| Compound | Space group | Method | m*<sub>h</sub>,a [m_e] | Hole effective mass along c [m_e] | m<sub>h</sub>* along b [m_e] |
|---|---|---|---|---|---|
| CdIn<sub>2</sub>Br<sub>4</sub> | Pbam | r2SCAN+rVV10 | 0.50 | 0.75 | 4.2 |